r²SCAN run on GdThBi2 (R-3m, No. 166) finished: elongation of the Wulff polyhedron = 1, ECS flatness = 1, Wulff-averaged surface energy = 0.56 J/m^2, ΔE_f (5 nm particle) = -0.754 eV atom⁻¹
r²SCAN run on HfZrSb (Pnma, No. 62) finished: ΔH_f = -0.65 eV atom⁻¹
r²SCAN+rVV10 run on Ba3Sn2 (P43212) finished: magnetic moment per atom = 0.00 μ_B/atom
HSE run on BeCdSi2Sb4 (I-4, No. 82) finished: average volume per atom = 27.2 Å3/atom
RPBE run on La2Ir3Ge5 (010) (Ibam, No. 72) finished: RPBE molecular adsorption energy of H2O = -0.54 eV
HSE run on MgZn3O4 (Pmc2_1, No. 26) finished: average volume per atom = 11.9 Å3/atom
r²SCAN run on Ti2ZnGa (211) (P4/mmm, No. 123) finished: surface energy per unit area = 1.90 J/m^2
r²SCAN run on Ba4PdO6 (R-3c, No. 167) finished: crystal density = 6.51 g/cm³, energy relative to the most stable decomposition products = -12 meV atom⁻¹, E_coh = 4.98 eV atom⁻¹
r²SCAN run on Ca3Al2As4 (10-1) (C2/c, No. 15) finished: E_vac − E_VBM = 4.26 eV
r²SCAN run on Co6AlSi (P4/mmm, No. 123), arsenic dissolved at low concentration finished: solution energy of As = -0.08 eV, dissolution energy of arsenic at saturation = 0.34 eV, As-induced volume change per dopant atom = 1.2 Å^3
r²SCAN+rVV10 run on AgCu2AsTe4 (103) (I-42m, No. 121) finished: work function = 5.09 eV
r²SCAN+D4 run on Sm2(SeO3)3 (P-1, No. 2) finished: ΔH_f = -2.07 eV atom⁻¹ [measured: Sm2(SeO3)3 (phase not stated): formation enthalpy -2921 kJ/mol (298 K, decomposition equilibrium temperature dependence)]
r²SCAN run on Zr6ON5 (131) (C2/m, No. 12) finished: surface energy per unit area = 1.51 J/m^2
r²SCAN run on Sr2GeO4 (Pna2_1, No. 33), Cl at an interstitial site (remark: with one O atom pushed out of its site) finished: single-atom chlorine binding energy in the host = -1.95 eV, ΔV on adding one Cl atom = 28.4 Å^3
r²SCAN run on NdCrO3 (Pnma), (121) surface (remark: 4f levels left out) finished: E_vac − E_VBM = 5.01 eV
r²SCAN run on GdZrNi2As2 (P6_3/mmc, No. 194) finished: ΔH_f = -1.11 eV atom⁻¹
r²SCAN+rVV10 run on HfTaB3 (Cmcm, No. 63) finished: G = 211 GPa, E-modulus = 499 GPa
r²SCAN run on KSnO2 (P-1, No. 2), neutral missing Sn atom, Sn-rich finished: energy of formation = 4.54 eV
RPBE run on TiW3B4 (Amm2), (211) surface, slab: large finished: E_ads(O) from RPBE = -1.208 eV
r²SCAN (on a learned potential's structures, which DFT didn't relax again where its forces were small, with any size correction from that potential's own relaxations) run on n = 3 Ruddlesden-Popper Ca4Ti3O10 finished: migration energy E_m of Cu_i along the easiest route = 0.331 eV
r²SCAN run on MgS (F-43m), (110) surface finished: E_vac − E_VBM = 6.59 eV
RPBE run on L12 Zr3Al finished: E_ads(H) from RPBE = -0.90 eV, E_ads(H) − E_ads(OH) (RPBE) = 1.03 eV
r²SCAN run on Hf2PtCu (P2_1/m, No. 11) finished: ΔH_f = -0.70 eV atom⁻¹
r²SCAN run on Ta18AgGe11 (001) (C2, No. 5) finished: surface energy per unit area = 1.86 J/m^2